Calculated properties

compound	system	functional	remark	A_iso(¹⁷⁷Hf) [MHz]	axial part (A∥ − A_iso)/2 of the ¹⁷⁷Hf hyperfine tensor [MHz]
monoclinic hafnium dioxide	substitutional Sc on the Hf site next to substitutional C on the O site, charge +2, spin 1/2, on the O site with 3 Hf at a mean 2.08 Å, about C1 symmetry, nucleus: Hf with 6 O at 2.03 to 2.29 Å and 1 C at 2.44 Å, 2.44 Å from the atom with the most spin	r²SCAN on HSE06 geometries	the isotropic part lacks core polarization	57.5	6.03